Computed values

* triclinic La2W2O9: r²SCAN bulk modulus 103 GPa